Computed values

crystal; symmetry; system; theory; result
FeCo2Pb; Fm-3m, no. 225; in the FeCo2Ge lattice; PBEsol+DMFT; "largest long-lived d-shell local moment in the paramagnetic state 2.450 μ_B; largest instantaneous d-shell magnetic moment 2.655 μ_B"
TiMoSeTe3; P3m1, no. 156; -; PBEsol+DMFT; "largest long-lived d-shell local moment in the paramagnetic state 0.116 μ_B; largest instantaneous d-shell magnetic moment 1.803 μ_B; ratio of the quasiparticle effective mass to the band mass 1.132"
CaNb2Ir2; I4/mmm; -; PBEsol+DMFT; "largest long-lived d-shell local moment in the paramagnetic state 0.112 μ_B; largest instantaneous d-shell magnetic moment 1.740 μ_B; ratio of the quasiparticle effective mass to the band mass 1.071"
Ni5AuPd2; Cmmm, no. 65; -; PBEsol+DMFT; "largest long-lived d-shell local moment in the paramagnetic state 0.613 μ_B; largest instantaneous d-shell magnetic moment 1.044 μ_B; ratio of the quasiparticle effective mass to the band mass 3.271"